Formula & Symmetry & System & Method & Remark & Result \\
\hline
CaMn4O5 & I-4 & - & r2SCAN+U, at 300 K with vibrations & - & V(300 K) from r2SCAN+U including phonons 14.03 Å³ per atom \\
SnPtS4 & P2/m, #10 & - & TASK & - & calculated band gap Eg 1.5 eV \\
ordered Sc0.1Al0.9N & P3m1, #156 & - & r2SCAN & - & net magnetization 0.0 μ_B/atom \\
CsCl-type MnV & - & NM calculation & r2SCAN & - & crystallographic density Dx 7.57 g/cm3; E_coh per atom 4.10 eV per atom; density of states at the Fermi level 0.24 per eV per atom \\
HfTeS & C2/m, #12 & temperature: 300, bands: hse06, doping: 20 & Boltzmann transport in two models of scattering (r2SCAN's bands fitted to HSE06's, with spin-orbit coupling) & - & two-signed S(300 K) 13 uV/K \\
Al2Rh3Ba3 & P-62m, #189 & - & vdW-DF3-opt2 & - & net magnetization 0.0 μ_B/atom \\
(0001) AlInS3 surface & P6_1, #169 & - & r2SCAN & perhaps lowered by a distortion & surface formation energy 0.6 J m-2 \\
Cs5SnP3 & P21/c & - & r2SCAN & - & r2SCAN high-frequency relative permittivity 6.15 \\
TaTi4B4N3 & P-3m1, #164 & - & PBEsol & - & V/N 9 Å³ per atom \\
AuPtTe4 & C2/m, #12 & - & r2SCAN+rVV10 & - & net magnetization 0.0 μ_B/atom \\
RuVO4 & P-421m & double counting: following, bands: r2scan, kelvin: 600 & r2SCAN+DMFT at 600 K & - & relative change in resistivity for a tenfold reduction in the assumed scattering rate 40 %; electronic thermal conductivity κe in the paramagnetic state at 600 K from DMFT 2.7 W m⁻¹ K⁻¹ \\
SnAs2Te4 & R-3m & carriers: holes, per-atom: 0.1 & r2SCAN & - & r2SCAN Tc for p-type doping of 0.1 holes per atom 4.2 K; superconducting critical temperature Tc at a hole doping of 0.1 per atom (anisotropic theory, r2SCAN) 4.4 K; r2SCAN λep at a hole doping of 0.1 h⁺/atom 0.75; ω_log (r2SCAN, 0.1 holes/atom) 9.2 meV \\
PtLuP & F-43m, #216 & - & r2SCAN+rVV10 & - & formation energy from the elements -1.1 eV per atom \\
zirconium(IV) selenide & R-3m, #166 & - & HSE06, on the structure from r2SCAN+D4, of the electrons alone, at long wavelengths & - & Δn (HSE06) 1.043; index of refraction calculated with HSE06 2.966 \\
ordered Hf0.875Ti0.125O2 & P1, #1 & - & HSE06 & - & V/N 11 Å³ per atom \\
W2TaGeSi5 & I4mm, #107 & - & r2SCAN & - & V/N 14 Å³ per atom \\